Computed values

compound; space group; case; method; result
Li2NiIn; F-43m; -; r²SCAN, for the best-conducting or the mean polarisation; energy ħω_pl of the lowest plasma resonance (highest-conductivity or mean polarisation) 4.07 eV
SrGe2O5; No. 55; -; r2SCAN; bulk modulus B 160 GPa
Mg7Ag2; No. 164; -; phonons alone in r²SCAN, at 300 K; "r2SCAN electron mean free path at 300 K, including any spin-orbit correction 19.3 nm; r2SCAN electron-phonon resistivity at 300 K, SOC-corrected where applicable 7.52 uOhm cm"
Sb2TeBr; No. 166; -; HSEsol; calculated bandgap energy 0.28 eV
LuMoO4; No. 2; -; r²SCAN with independent particles and HSE06's gap, at long wavelengths; "long-wavelength birefringence in the independent-particle approximation 0.452; index of refraction n(λ → ∞) at the independent-particle level 2.39"
Co7Pd; No. 225; -; r2SCAN; "ρ 9.40 g/cm^3; E_hull (compound itself excluded from the hull) 62 meV/atom; atomization energy per atom 4.59 eV per atom; total DOS at the Fermi energy 0.78 per eV per atom"
Sc4TiNi5; P4/mmm; -; r2SCAN; magnetic moment 0.00 Bohr magnetons per atom
Mg2Al2S5; No. 164; -; r2SCAN; volume per atom 20.3 A^3/atom
YCu2Sb2; P4/nmm; -; r²SCAN+rVV10; magnetic moment 0.00 Bohr magnetons per atom
Ti3Nb; No. 59; -; r2SCAN; "rms Fermi velocity 3.02 10⁵ m/s; plasma frequency ωp along a 3.80 eV; ωp,b 3.80 eV; c-axis plasma frequency 4.18 eV"
Li2ZnSnS4; Pc; -; crystal optics for second-harmonic generation (r²SCAN+rVV10's bands, shifted to HSE06's gap); "short-wavelength phase-matching limit of the SHG output 680 nm; birefringence at 1550 nm 0.047; birefringent walk-off at the best phase-matching orientation for a 1550 nm pump 1.0 deg"
CdAlSbTe; R3m; temperature: 300, grain: 2; Boltzmann equation in r²SCAN; "orientation-averaged phonon thermal conductivity at 300 K from r²SCAN Boltzmann transport calculations 8.91 W/m-K; lowest directional κL at 300 K (r2SCAN, phonon BTE) 7.06 W/m-K; highest-to-lowest directional ratio of lattice thermal conductivity κl at 300 K obtained by solving the BTE with r2SCAN force constants 1.39; average phonon linewidth-to-frequency ratio at 300 K from the Boltzmann transport equation with r2SCAN 0.86 %; relative coherence contribution to the lattice thermal conductivity at 300 K (BTE, r2SCAN) 0.49 %; average lattice thermal conductivity at 300 K for a grain size of 2 nm (BTE, r2SCAN) 0.533 W/m-K"